First-principles data

formula, symmetry, system, measured, method, remark, result
Nb-doped MoSe2 (10^19.78 cm⁻³) grown at 1100 °C with an anion share of 0.7, -, -, -, VASP (PBEsol), an upper limit, log10 of the compensating charge per cm³ 12
Ru(0001) surface with 1 added B and 2 added C (configuration 958944), -, -, -, r²SCAN, -, energy from the start -0.30 eV
thallium monoselenide, Fm-3m, -, -, PBE, -, magnetic moment 0.00 μB per atom
10 µm thick 3C-SiC layer doped at 2 × 10¹⁵ cm⁻³, -, -, -, VASP (PBE), -, breakdown voltage 759 V; peak field at breakdown 0.935 MV/cm; field at which electrons ionise 10⁴ times per cm 1.08 MV/cm
Ni3Ga4, P4/mmm, H_i defect, -, r²SCAN, -, binding energy of one added H atom -0.45 eV; volume that one added H atom takes up 2.5 Å³; change of the cell's net moment with one H atom added 0.00 μB
tetragonal lanthanum oxychloride, -, -, -, HSE06, -, calculated least direct gap 5.70 eV
MAX-phase Ta2GaC, -, -, -, r²SCAN, -, mean surface energy of the equilibrium shape 2.40 J/m²; share of the equilibrium shape on its main form of face 51 %; flatness of the equilibrium shape 1; elongation of the equilibrium shape 1.15; sphericity of the equilibrium shape 0.93; formation energy of a 5 nm particle -0.305 eV per atom
vanadium monosulfide, Pmmn, -, -, r2SCAN+rVV10, -, largest atomic moment 2.31 μB; magnetisation 0.00 T; lead of parallel spins over the best other order -263 meV per magnetic atom
Li3YI6, P31m, -, -, r2SCAN+rVV10, -, density 3.99 g/cm³; energy above competing phases 62 meV/atom; cohesive energy 3.19 eV/atom
CsCuThTe3, Cmcm, -, -, r2SCAN+rVV10, -, volume 35.9 Å³ per atom
PbCdSnF6, Cmcm, -, -, r2SCAN+rVV10, -, magnetic moment 0.00 μB per atom
mercury defect in GaN, -, -, -, VASP (PBE+U), -, radiative electron capture coefficient 0.365 10⁻¹³ cm³/s
"SiO2: α-quartz with 1 Al, 1 N and 1 H added, and 2 O and 1 Si removed, in charge state +2, structure 5cc724", -, -, -, r²SCAN, -, energy from the start -1.75 eV
Rb4CdO3, C2/c, -, -, r²SCAN, -, formation energy -1.19 eV per atom
α-magnesium chloride, -, -, "formation enthalpy -641.3 kJ/mol, or -2.216 eV/atom (chlormagnesite, 298.15 K)", r2SCAN+rVV10, -, formation energy -2.23 eV per atom
"GeSi:Ga (50% Si, N_Ga = 10^19.6 cm⁻³, T_growth = 900 °C)", -, -, -, VASP (PBEsol with hybrid band edges), -, log10 of the holes per cm³ 19.60; acceptor level 0.0256 eV; supersaturation -0.318 eV
Ca2CeO4, Pbam, (1 1 1) slab, -, r²SCAN, -, surface energy 0.97 J/m²
Rb2RaH4, I-42d, -, -, r2SCAN+rVV10, -, density 4.34 g/cm³; energy above competing phases 16 meV/atom; cohesive energy 2.19 eV/atom
ScInF6, P312, -, -, r2SCAN+rVV10, -, density-of-states mass of the electrons 0.79 mₑ; electron mass in the lightest direction 0.74 mₑ; electron mass in the heaviest direction 0.96 mₑ; electrons' distance to the next band at their edge 1.43 eV; density-of-states mass of the holes 22.96 mₑ; hole mass in the lightest direction 8.95 mₑ
−1%-strained F–Si–NH–Si(O)(O)–NH2 dimer, -, -, -, PBE, -, strain and crowding energy 0.26 eV per dimer; ionisation energy 4.35 eV
LaCo4B4, P42/n, compare: mixture, -, LDA, -, volume in LDA 10.10 Å³ per atom; formation energy in LDA -0.521 eV per atom
Ba2CdTeO6, Fm-3m, (1 1 0) slab, -, band alignment in G0W0 (on r2SCAN's bands), -, ionisation energy by G0W0 7.62 eV; electron affinity by G0W0 at the most stable face 4.17 eV
La3CuO5, Pm, "element: O, temperature: 1200, vacancies: 2", -, "PET-MAD corrected by r2SCAN, by classical dynamics", an upper limit, "log10 of O's tracer diffusion coefficient (or its upper limit) at 1200 K with 2% of its sites empty, in dynamics under a potential corrected by DFT -7.29 cm²/s; log ionic conductivity of O (or its upper limit) at 1200 K with 2% of its sites empty -2.02 log₁₀ of S/cm"
20 nm Ga17In19N36 film with Ba–O defect complexes, -, -, -, VASP (HSE06 on PBE+U geometries), -, level above the valence edge 0.6745 eV; barrier to electron capture 0.0922 eV